Relaxed structures from a DFT study of interstitial Mg in Ga3AlP4 (P-43m)

They can include metastable forms and reference structures, such as a clean host or a free molecule. Learned potentials proposed many of the starting structures, and made any amorphous part.

A periodic cell (Al6Ga18MgP24, charge +2), relaxed in r2SCAN:
49
Lattice="-5.4595 -5.4595 5.4595 -5.4595 5.4595 5.4595 -5.4595 0 -10.9189" pbc="T T T"
P -6.875 1.334 -6.833
Ga -8.203 -2.737 -5.602
Al -5.421 0.042 -5.525
Ga -8.22 2.723 -5.486
P -9.607 -4.142 -4.147
P -6.794 -1.339 -4.146
P -4.111 1.334 -4.073
P -9.587 1.371 -4.129
Ga -10.94 2.723 -2.758
Ga -11.065 -2.737 -2.748
Mg -8.201 -2.741 -2.744
Ga -2.719 -0.019 -2.73
Ga -8.2 0.117 -2.743
Ga -5.459 2.723 -2.727
P -4.075 -1.362 -1.35
P -12.288 1.333 -1.413
P -6.812 1.371 -1.358
P -9.576 4.047 -1.362
P -9.606 -1.339 -1.341
Al -10.978 0.041 0.039
Al -5.462 -0.013 -0.007
Ga -8.179 2.722 0
Ga -8.196 -2.737 0.114
P -12.283 -1.413 1.337
P -9.525 1.334 1.348
P -4.114 1.358 1.348
P -6.812 -1.359 1.376
P -6.836 4.078 1.365
Ga -5.47 -2.754 2.717
Ga -13.662 -0.131 2.714
Ga -8.181 -0.015 2.743
Ga -2.761 -0.013 2.689
Ga -10.796 2.722 2.723
Ga -5.472 2.707 2.716
P -6.842 -4.093 4.079
P -9.556 -1.378 4.076
P -4.127 -1.357 4.058
P -12.255 1.317 4.12
P -6.829 1.356 4.085
P -4.107 4.078 4.068
Ga -8.216 -2.754 5.441
Al -5.48 -0.013 5.442
Al -5.527 5.395 5.389
Al -10.875 -0.065 5.503
Ga -8.183 2.707 5.451
P -6.868 -1.361 6.785
P -9.56 1.368 6.812
P -6.843 4.082 6.819
Ga -8.224 -0.017 8.163

A periodic cell (Al6Ga18MgP24), relaxed in r2SCAN:
49
Lattice="-5.4595 -5.4595 5.4595 -5.4595 5.4595 5.4595 -5.4595 0 -10.9189" pbc="T T T"
P -6.806 -1.334 -9.516
P -6.823 1.375 -6.805
Ga -8.374 -2.593 -5.639
Al -5.496 -0.003 -5.42
Ga -8.204 2.735 -5.449
P -9.537 -4.104 -4.1
P -6.84 -1.411 -4.08
P -9.563 1.366 -4.08
P -4.107 1.367 -4.092
Ga -10.938 -2.76 -2.759
Ga -8.19 0 -2.733
Ga -2.673 0.081 -2.721
Ga -10.965 2.671 -2.71
Ga -5.466 2.734 -2.719
Ga -5.267 -2.596 -2.544
P -9.498 -1.474 -1.434
P -6.843 1.372 -1.364
P -12.308 1.334 -1.319
P -3.98 -1.186 -1.238
P -9.677 3.935 -1.224
Al -10.812 -0.118 -0.116
Ga -8.177 -2.774 -0.008
Al -5.473 0.067 0.047
Ga -8.186 2.676 0.067
P -6.854 -1.344 1.334
P -12.29 -1.347 1.373
P -9.602 1.331 1.378
Mg -12.346 1.406 1.433
P -4.102 1.437 1.365
P -6.837 4.126 1.377
Ga -5.484 -2.678 2.692
Ga -8.206 -0.016 2.746
Ga -2.725 0.08 2.686
Ga -5.475 2.771 2.744
Ga -13.839 -0.154 2.918
P -4.209 -1.187 3.978
P -6.785 -4.036 4.109
P -9.564 -1.356 4.101
P -12.269 1.345 4.075
P -6.873 1.409 4.087
P -4.112 4.099 4.11
Ga -8.191 -2.686 5.455
Al -10.899 -0.002 5.474
Al -5.52 0.066 5.459
Ga -8.168 2.78 5.506
Al -5.462 5.459 5.451
P -6.826 -1.34 6.828
P -9.553 1.391 6.834
Ga -8.218 -0.016 8.2

A periodic cell (Al6Ga18MgP24, charge +1, atomic moments summing to 0.3 μB), relaxed in r2SCAN:
49
Lattice="-5.4595 -5.4595 5.4595 -5.4595 5.4595 5.4595 -5.4595 0 -10.9189" pbc="T T T"
P -6.818 -1.343 -9.516
P -6.831 1.38 -6.809
Ga -8.356 -2.598 -5.614
Ga -8.21 2.743 -5.458
Al -5.487 0.021 -5.429
P -9.553 -4.104 -4.096
P -6.837 -1.382 -4.084
P -9.561 1.372 -4.085
P -4.104 1.374 -4.085
Ga -10.945 -2.745 -2.75
Ga -8.191 0.02 -2.73
Ga -2.691 0.061 -2.722
Ga -10.954 2.692 -2.719
Ga -5.296 -2.596 -2.57
P -9.499 -1.447 -1.433
P -6.837 1.379 -1.364
P -4.006 -1.236 -1.259
P -12.308 1.347 -1.328
P -9.654 3.987 -1.255
Al -10.811 -0.109 -0.112
Ga -8.184 -2.75 0.007
Al -5.475 0.057 0.039
Ga -8.179 2.703 0.048
P -6.848 -1.344 1.345
P -12.285 -1.345 1.369
P -9.588 1.349 1.379
Mg -12.337 1.411 1.422
P -4.104 1.42 1.371
P -6.837 4.118 1.378
Ga -10.916 -2.717 2.748
Ga -5.492 -2.704 2.702
Ga -2.731 0.063 2.703
Ga -5.476 2.756 2.742
Ga -8.204 -0.016 2.751
Ga -13.802 -0.146 2.885
P -4.196 -1.234 4.007
P -6.801 -4.055 4.113
P -9.559 -1.359 4.107
P -12.274 1.355 4.092
P -6.865 1.399 4.088
P -4.114 4.097 4.104
Ga -8.193 -2.702 5.462
Al -10.9 -0.007 5.478
Al -5.513 0.057 5.468
Ga -8.17 2.752 5.505
Al -5.47 5.448 5.453
P -6.829 -1.345 6.829
P -9.556 1.385 6.84
Ga -8.22 -0.019 8.199

A periodic cell (Al6Ga18MgP24, charge +2), relaxed in r2SCAN with forces of up to 0.11 eV/Å left:
49
Lattice="-5.4595 -5.4595 5.4595 -5.4595 5.4595 5.4595 -5.4595 0 -10.9189" pbc="T T T"
Ga -8.078 0.015 -8.189
P -9.525 -1.392 -6.786
P -6.808 1.386 -6.804
Al -10.908 -5.45 -5.458
Al -5.453 -0.005 -5.465
Ga -8.188 2.735 -5.458
Ga -8.129 -2.79 -5.395
Al -10.924 0.01 -5.349
P -9.565 -4.096 -4.087
P -12.299 -1.375 -4.066
P -6.825 -1.344 -4.096
P -9.541 1.392 -4.081
P -4.109 1.37 -4.098
P -12.255 4.087 -4.099
Ga -5.481 -2.73 -2.752
Ga -2.743 0.009 -2.761
Ga -5.486 2.734 -2.764
Ga -10.91 -2.731 -2.724
Ga -13.647 0.008 -2.719
Ga -8.2 -0.001 -2.741
Ga -10.904 2.736 -2.711
P -4.093 -1.374 -1.411
P -15.001 -1.346 -1.354
P -9.568 -1.345 -1.38
P -12.28 1.37 -1.38
P -6.853 1.39 -1.402
P -9.552 4.106 -1.368
Ga -8.261 -2.786 -0.082
Al -5.469 0.012 -0.133
Al -10.937 -0.003 -0.011
Ga -8.2 2.735 -0.019
P -6.861 -1.399 1.306
P -9.581 1.388 1.328
P -4.059 1.41 1.302
P -6.849 4.114 1.334
P -12.296 -1.355 1.351
Ga -5.462 -2.832 2.72
Ga -13.655 -0.008 2.719
Ga -8.312 0.014 2.712
Mg -5.471 0.016 2.714
Ga -5.465 2.854 2.721
P -6.842 -4.122 4.094
P -9.596 -1.371 4.084
P -12.287 1.365 4.067
P -6.873 1.41 4.134
Ga -8.134 -2.657 5.384
Al -10.943 0.011 5.438
Ga -8.256 2.806 5.517
P -9.547 1.335 6.804

A periodic cell (Al6Ga18MgP24), relaxed in r2SCAN with forces of up to 0.15 eV/Å left:
49
Lattice="-5.4595 -5.4595 5.4595 -5.4595 5.4595 5.4595 -5.4595 0 -10.9189" pbc="T T T"
P -6.809 1.31 -6.857
Ga -8.189 -2.828 -5.57
Al -5.411 -0.061 -5.542
Ga -8.157 2.703 -5.505
P -6.665 -1.585 -4.329
P -9.529 -4.159 -4.163
P -9.559 1.384 -4.204
P -4.097 1.271 -4.093
Ga -11.007 2.779 -2.891
Ga -10.917 -2.836 -2.807
Ga -2.717 -0.03 -2.72
Mg -7.342 -0.912 -2.165
Ga -9.217 1.011 -1.862
P -12.286 1.306 -1.484
P -9.515 4.057 -1.463
P -4.122 -1.405 -1.418
P -9.608 -1.555 -1.343
P -6.723 1.395 -1.322
Al -10.901 -0.024 -0.063
Ga -8.207 -2.867 0.026
Al -5.384 -0.001 0.04
Ga -8.153 2.758 0.033
P -12.248 -1.399 1.312
P -6.792 -1.431 1.307
P -1.429 -1.315 1.257
P -9.45 1.244 1.323
P -4.056 1.368 1.367
P -6.794 4.121 1.371
Ga -10.805 2.578 2.591
Ga -10.888 -2.756 2.677
Ga -5.426 -2.78 2.672
Ga -8.113 -0.077 2.712
Ga -13.614 -0.044 2.661
Ga -2.733 -0.021 2.717
Ga -5.447 2.721 2.705
P -6.81 -4.105 4.049
P -4.095 -1.405 4.045
P -12.258 1.334 4.027
P -9.527 -1.397 4.055
P -6.801 1.337 4.055
Ga -8.167 -2.755 5.42
Al -10.895 -0.022 5.41
Al -5.439 -0.031 5.425
Ga -8.2 2.698 5.398
P -6.797 -1.414 6.773
P -9.527 1.325 6.765
Ga -8.181 -0.065 8.11
P -9.53 -1.393 9.507
Al -10.902 -0.021 10.843

A periodic cell (Al6Ga18MgP24, charge +2), relaxed in r2SCAN:
49
Lattice="-5.4595 -5.4595 5.4595 -5.4595 5.4595 5.4595 -5.4595 0 -10.9189" pbc="T T T"
P -6.824 -1.286 -9.539
Ga -8.211 0.089 -8.142
P -9.503 -1.373 -6.848
P -6.76 1.38 -6.835
Al -10.883 -5.295 -5.468
Ga -8.138 -2.699 -5.452
Al -10.885 -0.1 -5.465
Mg -10.878 2.757 -5.454
Ga -8.03 2.767 -5.46
Al -5.409 0.027 -5.447
P -9.491 -4.043 -4.08
P -12.265 -1.378 -4.085
P -6.775 -1.342 -4.106
P -9.489 1.345 -4.07
Ga -13.559 0.089 -2.799
Ga -10.865 -2.702 -2.725
Ga -8.091 -0.04 -2.674
Ga -2.706 0.031 -2.749
Ga -10.88 2.77 -2.62
P -6.79 -4.062 -1.38
P -14.945 -1.29 -1.398
P -9.52 -1.345 -1.359
P -4.086 -1.319 -1.4
P -6.784 1.4 -1.372
P -9.497 4.141 -1.355
P -12.254 1.382 -1.35
Ga -8.151 -2.718 -0.012
Al -10.867 0.026 -0.001
Al -5.44 0.024 -0.014
Ga -8.152 2.748 -0.013
P -6.79 -1.344 1.343
P -4.058 1.385 1.333
P -6.812 4.137 1.337
P -9.516 -4.061 1.357
P -12.219 -1.321 1.381
P -9.516 1.401 1.351
Ga -5.435 2.766 2.611
Ga -10.873 -2.717 2.723
Ga -5.442 -2.697 2.709
Ga -13.6 0.029 2.726
Ga -8.216 -0.037 2.662
Ga -10.888 2.742 2.715
P -6.812 -4.046 4.063
P -9.532 -1.341 4.093
P -6.817 1.349 4.058
Ga -8.166 -2.701 5.434
Al -10.902 0.026 5.432
Ga -8.277 2.764 5.438
P -9.551 1.383 6.818

A periodic cell (Al6Ga18MgP24), relaxed in r2SCAN with forces of up to 0.25 eV/Å left:
49
Lattice="-5.4595 -5.4595 5.4595 -5.4595 5.4595 5.4595 -5.4595 0 -10.9189" pbc="T T T"
P -6.871 1.358 -6.872
Ga -8.262 -2.738 -5.506
Al -5.519 0.013 -5.503
Ga -8.144 2.743 -5.399
P -6.899 -1.343 -4.167
P -9.638 -4.083 -4.14
P -9.607 1.343 -4.119
P -4.209 1.423 -4.132
Ga -5.52 -2.682 -2.831
Ga -8.24 -0.011 -2.759
Ga -2.865 0.054 -2.777
Ga -10.949 2.723 -2.794
Ga -10.964 -2.736 -2.747
Ga -5.539 2.76 -2.736
P -6.922 -3.985 -1.483
P -4.182 -1.357 -1.422
P -9.632 -1.342 -1.394
P -12.316 1.401 -1.413
P -6.902 1.379 -1.397
P -9.645 4.119 -1.442
P -14.964 -1.29 -1.324
Al -0.067 0.012 -0.052
Ga -8.301 2.744 -0.088
Ga -8.273 -2.704 -0.035
Al -10.979 0.028 -0.033
Al -5.558 -0.021 -0.05
P -7.097 4.31 1.123
P -4.058 1.25 1.24
P -6.908 -1.37 1.335
P -9.614 1.377 1.318
P -12.312 -1.299 1.387
Mg -5.1 3.409 1.985
Ga -5.512 -2.752 2.656
Ga -2.679 -0.122 2.652
Ga -13.732 0.04 2.693
Ga -8.272 -0.01 2.703
Ga -4.476 1.609 3.788
P -6.873 -4.106 4.012
P -4.168 -1.402 4.038
P -6.926 1.344 4.035
P -9.642 -1.368 4.1
Al -11.073 0.109 5.314
Ga -8.201 -2.77 5.382
Ga -8.271 2.692 5.368
Al -5.589 -0.054 5.457
P -6.84 4.009 6.713
P -6.906 -1.413 6.824
P -9.629 1.337 6.761
Ga -8.198 0.056 8.163

A periodic cell (Al12Ga36MgP48, charge +2), relaxed in r2SCAN:
97
Lattice="5.4595 10.9189 5.4595 5.4595 5.4595 -10.9189 -5.4595 10.9189 -5.4595" pbc="T T T"
P 1.346 14.989 -12.271
Ga 2.736 13.633 -10.913
Al -0.005 16.374 -10.917
Ga 2.731 19.112 -10.776
P 4.062 9.578 -9.575
P 1.36 12.286 -9.561
P -1.368 15.019 -9.557
P 4.089 15.008 -9.551
P 1.343 17.728 -9.529
P 4.112 20.494 -9.523
Ga 5.317 8.196 -8.19
Ga 2.713 10.933 -8.183
Ga 0.007 13.658 -8.207
Ga 5.459 13.663 -8.173
Ga 2.746 16.38 -8.179
Ga 5.467 19.101 -8.17
Ga 2.722 21.85 -8.17
Ga 5.446 24.551 -8.196
P -1.346 12.271 -6.852
P 4.069 6.811 -6.807
P 1.362 9.559 -6.828
P 6.79 9.597 -6.791
P 4.088 12.293 -6.827
P 1.369 15.015 -6.836
P 6.825 15.025 -6.823
P 4.097 17.744 -6.817
P 1.365 20.477 -6.822
P 6.822 20.481 -6.827
P 4.094 23.205 -6.817
Ga -2.73 13.655 -5.603
Ga 2.728 2.731 -5.461
Ga 2.713 8.199 -5.453
Al 0.002 10.915 -5.465
Ga 2.74 13.667 -5.463
Ga 8.176 13.662 -5.452
Al 0.059 16.438 -5.511
Al 5.461 16.381 -5.454
Ga 2.74 19.119 -5.462
Ga 8.17 19.103 -5.47
Al 5.455 21.835 -5.46
Al 5.408 10.978 -5.401
P 1.359 6.827 -4.101
P -1.351 9.53 -4.114
P 4.084 9.556 -4.09
P -4.135 12.256 -4.136
P 1.391 12.268 -4.117
P 6.825 12.296 -4.084
P 4.098 15.017 -4.095
P 9.546 15.014 -4.088
P -1.331 15.056 -4.13
P 6.822 17.749 -4.096
P 1.377 17.755 -4.094
P 4.098 20.476 -4.094
Ga 2.736 5.474 -2.747
Ga 0.006 8.174 -2.723
Ga 5.457 8.208 -2.72
Ga -2.731 10.786 -2.731
Ga 2.74 10.921 -2.713
Mg -2.729 13.652 -2.729
Ga 0.143 13.652 -2.728
Ga 5.457 13.659 -2.72
Ga 2.75 16.391 -2.737
Ga 8.17 16.375 -2.735
Ga 0.008 19.121 -2.744
Ga 5.458 19.109 -2.731
Ga 2.725 21.834 -2.749
P 1.345 4.118 -1.399
P -1.366 6.822 -1.367
P 4.093 6.833 -1.372
P 1.369 9.548 -1.37
P 4.103 12.284 -1.363
P 6.826 15.017 -1.362
P 4.102 17.746 -1.366
P 1.372 20.474 -1.373
P -1.324 12.251 -1.324
P 1.396 15.035 -1.348
P -1.34 17.776 -1.341
Al -0.005 5.463 -0.005
Ga 2.747 8.203 -0.001
Al 5.465 10.921 0.001
Ga 2.749 13.641 0.007
Al 0.006 16.378 0.006
Al 5.459 16.376 -0.004
Ga 2.723 19.092 -0.013
Al 0.06 10.866 0.059
P 1.343 6.857 1.342
P 4.097 9.565 1.365
P 1.37 12.296 1.369
P 6.824 12.29 1.361
P 4.093 15.021 1.361
P 1.362 17.745 1.361
Ga 2.732 5.61 2.732
Ga 2.73 10.919 2.73
Ga 5.449 13.643 2.71
Ga 2.727 16.376 2.726
P 4.09 12.295 4.088
Al 5.402 10.865 5.402

A periodic cell (Al12Ga36MgP48), relaxed in r2SCAN:
97
Lattice="5.4595 10.9189 5.4595 5.4595 5.4595 -10.9189 -5.4595 10.9189 -5.4595" pbc="T T T"
P 1.369 14.989 -12.299
P 4.079 23.181 -12.274
Ga 2.736 13.571 -10.99
Al 0.013 16.344 -10.911
Ga 2.736 19.096 -10.926
P 4.246 14.842 -9.769
P 4.105 9.537 -9.562
P 1.372 12.254 -9.589
P -1.365 14.986 -9.554
P 1.343 17.762 -9.611
P 4.096 20.457 -9.554
Ga 5.567 13.53 -8.326
Ga 2.758 5.432 -8.172
Ga 5.466 8.167 -8.191
Ga -2.743 10.913 -8.171
Ga 2.732 10.903 -8.21
Ga -0.019 13.572 -8.215
Ga 5.487 19.091 -8.21
Ga 2.725 21.824 -8.193
Ga 5.461 24.548 -8.203
Mg 3.54 15.504 -7.613
Ga 1.687 17.41 -7.275
P 4.108 12.301 -6.877
P 6.786 14.996 -6.863
P 1.347 20.457 -6.853
P 4.115 6.796 -6.82
P 1.367 9.546 -6.84
P 6.83 9.539 -6.836
P -1.377 12.254 -6.814
P 1.287 14.859 -6.755
P 6.838 20.457 -6.842
P 4.097 23.185 -6.839
P 4.181 17.791 -6.741
Ga 2.72 8.16 -5.493
Al -0.011 10.882 -5.465
Al 5.473 10.931 -5.509
Ga -2.725 13.635 -5.457
Ga 8.169 13.636 -5.474
Al 0.014 16.409 -5.468
Ga 8.2 19.096 -5.469
Al 5.466 21.818 -5.484
Ga 2.735 24.542 -5.465
Ga 2.698 13.545 -5.398
Al 5.521 16.388 -5.391
Ga 2.72 19.142 -5.378
P 4.04 9.614 -4.188
P 1.367 6.802 -4.122
P -1.369 9.526 -4.097
P 1.33 12.23 -4.06
P -4.098 12.268 -4.103
P 6.819 12.27 -4.11
P -1.346 14.999 -4.11
P 4.082 14.998 -4.107
P 9.547 14.994 -4.111
P 6.867 17.743 -4.058
P 4.112 20.505 -4.066
P 1.359 17.741 -4.04
Ga 5.36 8.255 -2.844
Ga 2.715 5.435 -2.742
Ga 0.008 8.158 -2.748
Ga -2.73 10.902 -2.738
Ga 2.733 10.9 -2.737
Ga -0.014 13.636 -2.73
Ga 5.462 13.627 -2.74
Ga -2.692 16.316 -2.725
Ga 2.729 16.366 -2.711
Ga -0.013 19.089 -2.694
Ga 5.46 19.101 -2.729
P 1.366 4.046 -1.394
P -1.351 6.758 -1.418
P 4.073 6.822 -1.413
P 1.393 9.526 -1.407
P -1.366 12.267 -1.374
P 4.099 12.262 -1.38
P 1.364 14.989 -1.371
P 6.828 14.989 -1.376
P 4.107 17.73 -1.366
P 1.359 20.459 -1.358
Al 0.044 10.897 -0.063
Al 0.008 5.406 -0.037
Ga 2.733 8.163 -0.031
Al 5.457 10.891 -0.011
Ga 2.729 13.615 -0.019
Al -0.001 16.354 -0.005
Al 5.465 16.351 -0.014
Ga 2.728 19.086 -0.004
Al -0.002 21.823 -0.002
P 1.449 6.71 1.307
P 1.365 12.255 1.344
P 6.824 12.253 1.347
P 4.1 14.973 1.331
P 4.094 9.521 1.357
P 1.363 17.719 1.351
Ga 2.73 10.895 2.713
Ga 5.455 13.608 2.708
Ga 2.741 16.335 2.688
P 4.089 12.259 4.086

A periodic cell (Al12Ga36MgP48, charge +1, atomic moments summing to 0.4 μB), relaxed in r2SCAN:
97
Lattice="5.4595 10.9189 5.4595 5.4595 5.4595 -10.9189 -5.4595 10.9189 -5.4595" pbc="T T T"
Ga 2.576 16.173 -13.487
P 4.077 12.295 -12.283
P 4.091 23.188 -12.279
P 1.224 14.888 -12.15
Al 5.423 10.937 -10.905
Ga 2.724 13.595 -10.861
Al 5.458 16.345 -10.909
Al -0.053 16.367 -10.857
Ga 2.719 19.093 -10.909
Al 5.442 21.862 -10.871
Al 5.45 27.264 -10.918
P 4.107 9.526 -9.569
P 6.82 12.27 -9.553
P 6.813 17.727 -9.554
P 4.087 20.455 -9.55
P 1.348 12.245 -9.531
P -1.4 14.985 -9.524
P 4.082 15 -9.543
P 1.356 17.728 -9.547
P 6.822 23.214 -9.528
Ga 5.457 8.174 -8.179
Ga 2.774 10.908 -8.215
Ga 8.17 10.908 -8.169
Ga -0.005 13.627 -8.179
Ga 5.458 13.633 -8.183
Ga 2.722 16.364 -8.177
Ga 8.18 16.358 -8.185
Ga -0.009 19.091 -8.18
Ga 5.449 19.087 -8.183
Ga 2.704 21.805 -8.184
Ga 8.178 21.827 -8.172
Ga 5.394 24.508 -8.177
P 1.452 9.472 -6.911
P 4.103 6.794 -6.827
P 6.82 9.534 -6.818
P -1.366 12.255 -6.789
P 4.096 12.27 -6.818
P 1.355 14.989 -6.817
P 6.819 14.995 -6.823
P 4.088 17.725 -6.816
P 9.55 17.72 -6.817
P 1.348 20.449 -6.815
P 6.813 20.455 -6.823
P 4.061 23.155 -6.807
Al 0.115 10.764 -5.566
Ga -2.875 13.758 -5.597
Ga 2.759 8.15 -5.451
Al 5.454 10.902 -5.452
Ga 2.728 13.633 -5.457
Ga 8.177 13.629 -5.455
Al -0.001 16.351 -5.459
Al 5.452 16.351 -5.463
Ga 2.722 19.089 -5.455
Ga 8.182 19.088 -5.463
Al 5.45 21.809 -5.452
P 1.352 6.83 -4.108
P 4.087 9.543 -4.09
P -1.356 9.57 -4.099
P -4.086 12.263 -4.093
P 1.332 12.258 -4.093
P 6.813 12.265 -4.092
P -1.378 14.982 -4.081
P 4.087 14.997 -4.088
P 9.545 14.994 -4.09
P 1.353 17.724 -4.096
P 6.824 17.713 -4.11
P 4.087 20.454 -4.087
Mg -1.415 12.293 -4.031
Ga 5.459 19.068 -2.76
Ga 2.728 5.48 -2.749
Ga 0.002 8.181 -2.723
Ga 2.727 10.892 -2.714
Ga 5.457 13.632 -2.726
Ga 2.772 16.414 -2.739
Ga 8.182 16.358 -2.727
Ga -0.008 19.088 -2.73
Ga 2.718 21.809 -2.725
Ga 0.154 13.768 -2.574
P 1.266 4.168 -1.446
P 4.091 6.804 -1.354
P 1.359 9.539 -1.356
P -1.362 12.264 -1.378
P 4.091 12.269 -1.361
P 6.818 14.998 -1.361
P 1.355 20.453 -1.36
P 1.461 15.11 -1.266
P 4.116 17.751 -1.349
Ga 2.73 8.17 0.007
Al 5.448 10.891 0.007
Ga 2.755 13.616 0.037
Ga 8.174 13.625 0.006
Al 5.461 16.359 0.004
Ga 2.725 19.098 0.004
P 4.084 9.536 1.372
P 6.814 12.262 1.37
P 4.088 15.012 1.376
Ga 5.422 13.609 2.708

A periodic cell (Al6Ga18MgP24, charge +2), relaxed in r2SCAN with forces of up to 0.10 eV/Å left:
49
Lattice="-5.4595 -5.4595 5.4595 -5.4595 5.4595 5.4595 -5.4595 0 -10.9189" pbc="T T T"
P -6.815 -1.327 -9.558
P -6.81 1.412 -6.839
P -9.608 4.061 -6.751
Al -10.781 -0.083 -5.588
Al -10.916 -5.393 -5.452
Ga -8.166 -2.703 -5.451
Al -5.457 0.078 -5.438
Ga -8.151 2.752 -5.44
P -9.544 -4.048 -4.095
P -12.266 -1.306 -4.106
P -6.824 -1.317 -4.115
P -9.56 1.39 -4.096
Ga -5.471 -2.695 -2.765
Ga -2.708 0.083 -2.766
Ga -10.889 -2.676 -2.72
Ga -8.183 0.016 -2.719
Ga -13.757 -0.096 -2.608
Ga -10.771 2.888 -2.601
P -6.8 -4.031 -1.361
P -9.535 -1.329 -1.363
P -4.158 -1.237 -1.448
P -12.255 1.39 -1.366
P -6.836 1.422 -1.384
P -9.471 4.214 -1.296
Ga -8.178 -2.682 -0.005
Al -10.879 0.017 0.01
Al -5.485 0.08 0
Ga -8.152 2.764 0.025
P -9.546 -4.021 1.362
P -12.278 -1.318 1.365
P -6.813 -1.317 1.356
P -9.536 1.412 1.366
P -4.081 1.412 1.356
P -6.801 4.139 1.384
Ga -10.916 -2.683 2.727
Ga -5.477 -2.699 2.704
Ga -8.205 0.01 2.725
Ga -13.605 0.078 2.719
Ga -2.714 0.067 2.716
Ga -5.462 2.747 2.721
P -4.015 -1.399 4.011
P -6.815 -4.048 4.095
P -9.556 -1.332 4.088
P -6.827 1.384 4.112
Ga -8.318 2.907 5.322
Ga -8.194 -2.678 5.437
Al -10.917 0.02 5.434
P -9.547 1.391 6.811
Mg -6.851 1.432 6.832

A periodic cell (Al6Ga18MgP24, charge +1, atomic moments summing to 0.3 μB), relaxed in r2SCAN:
49
Lattice="-5.4595 -5.4595 5.4595 -5.4595 5.4595 5.4595 -5.4595 0 -10.9189" pbc="T T T"
Ga -8.189 0.002 -8.168
P -6.822 1.362 -6.813
Ga -8.225 -2.769 -5.463
Al -5.486 -0.038 -5.465
Ga -8.189 2.763 -5.503
P -9.66 1.474 -4.197
P -9.57 -4.114 -4.092
P -12.267 -1.361 -4.094
P -6.853 -1.388 -4.086
P -4.189 1.251 -3.997
Ga -8.357 0.136 -2.885
Ga -10.924 -2.76 -2.747
Ga -2.724 -0.044 -2.693
Ga -5.487 2.743 -2.71
Ga -10.979 2.757 -2.73
P -6.835 -4.095 -1.371
P -9.551 -1.383 -1.376
Mg -6.877 -1.407 -1.413
P -6.828 1.321 -1.37
P -12.294 1.36 -1.366
P -9.567 4.082 -1.372
P -4.135 -1.382 -1.343
Al -10.945 -0.033 -0.026
Al -0.02 0.003 -0.005
Ga -8.177 2.738 -0.03
Al -5.339 0.108 0.123
Ga -8.339 -2.87 0.152
P -6.803 -1.382 1.331
P -9.47 1.253 1.263
P -12.293 -1.374 1.365
P -1.401 -1.349 1.354
P -4.033 1.461 1.439
P -6.84 4.094 1.353
Ga -10.775 2.588 2.582
Ga -5.444 -2.758 2.723
Ga -13.666 -0.012 2.718
Ga -8.168 -0.043 2.725
Ga -5.478 2.767 2.754
P -6.836 -4.09 4.091
P -9.563 -1.363 4.088
P -4.102 -1.373 4.092
P -6.844 1.368 4.07
Ga -8.164 -2.699 5.448
Al -5.493 -0.004 5.419
Al -10.92 -0.002 5.463
Ga -8.201 2.703 5.472
P -9.555 1.349 6.82
Ga -8.189 0 8.175
P -9.56 -1.335 9.547

A periodic cell (Al6Ga18MgP24, charge +2), relaxed in HSE06:
49
Lattice="-5.4595 -5.4595 5.4595 -5.4595 5.4595 5.4595 -5.4595 0 -10.9189" pbc="T T T"
P -6.875 1.334 -6.833
Ga -8.203 -2.737 -5.602
Al -5.421 0.042 -5.525
Ga -8.22 2.723 -5.486
P -9.607 -4.142 -4.147
P -6.794 -1.339 -4.146
P -4.111 1.334 -4.073
P -9.587 1.371 -4.129
Ga -10.94 2.723 -2.758
Ga -11.065 -2.737 -2.748
Mg -8.201 -2.741 -2.744
Ga -2.719 -0.019 -2.73
Ga -8.2 0.117 -2.743
Ga -5.459 2.723 -2.727
P -4.075 -1.362 -1.35
P -12.288 1.333 -1.413
P -6.812 1.371 -1.358
P -9.576 4.047 -1.362
P -9.606 -1.339 -1.341
Al -10.978 0.041 0.039
Al -5.462 -0.013 -0.007
Ga -8.179 2.722 0
Ga -8.196 -2.737 0.114
P -12.283 -1.413 1.337
P -9.525 1.334 1.348
P -4.114 1.358 1.348
P -6.812 -1.359 1.376
P -6.836 4.078 1.365
Ga -5.47 -2.754 2.717
Ga -13.662 -0.131 2.714
Ga -8.181 -0.015 2.743
Ga -2.761 -0.013 2.689
Ga -10.796 2.722 2.723
Ga -5.472 2.707 2.716
P -6.842 -4.093 4.079
P -9.556 -1.378 4.076
P -4.127 -1.357 4.058
P -12.255 1.317 4.12
P -6.829 1.356 4.085
P -4.107 4.078 4.068
Ga -8.216 -2.754 5.441
Al -5.48 -0.013 5.442
Al -5.527 5.395 5.389
Al -10.875 -0.065 5.503
Ga -8.183 2.707 5.451
P -6.868 -1.361 6.785
P -9.56 1.368 6.812
P -6.843 4.082 6.819
Ga -8.224 -0.017 8.163

A periodic cell (Al6Ga18MgP24, charge +1, net moment 1 μB), relaxed in HSE06:
49
Lattice="-5.4595 -5.4595 5.4595 -5.4595 5.4595 5.4595 -5.4595 0 -10.9189" pbc="T T T"
P -6.811 -1.343 -9.529
P -6.831 1.375 -6.806
Ga -8.355 -2.591 -5.62
Ga -8.205 2.741 -5.455
Al -5.49 0.022 -5.423
P -9.541 -4.101 -4.098
P -6.836 -1.39 -4.082
P -12.291 -1.344 -4.079
P -9.566 1.376 -4.086
P -4.106 1.372 -4.08
Ga -10.945 -2.753 -2.75
Ga -8.19 0.025 -2.737
Ga -2.686 0.056 -2.727
Ga -10.961 2.691 -2.718
Ga -5.293 -2.589 -2.567
P -9.487 -1.456 -1.441
P -6.836 1.377 -1.364
P -4.008 -1.225 -1.251
P -12.309 1.343 -1.32
P -9.66 3.985 -1.247
Al -10.802 -0.113 -0.118
Ga -8.182 -2.759 0.01
Al -5.484 0.058 0.049
Ga -8.181 2.696 0.05
P -12.288 -1.332 1.367
P -6.854 -1.347 1.352
P -9.596 1.348 1.383
Mg -12.332 1.411 1.418
P -4.103 1.417 1.37
P -6.832 4.117 1.368
Ga -10.923 -2.716 2.742
Ga -5.493 -2.707 2.702
Ga -2.724 0.059 2.696
Ga -5.474 2.759 2.738
Ga -8.203 -0.011 2.757
Ga -13.806 -0.146 2.889
P -4.2 -1.226 4.005
P -6.807 -4.056 4.114
P -9.561 -1.363 4.103
P -12.273 1.357 4.082
P -6.855 1.4 4.091
P -4.112 4.096 4.11
Ga -8.19 -2.699 5.467
Al -10.901 -0.007 5.469
Al -5.518 0.055 5.476
Ga -8.171 2.751 5.503
Al -5.466 5.456 5.45
P -9.563 1.383 6.832
Ga -8.227 -0.014 8.2
